compound, symmetry, case, theory, calculated energy band gap [eV]
CuNiSr2Sb2, "P-6m2, hexagonal", (0001) plane strained biaxially by -1.2%, r2SCAN+rVV10, 0.00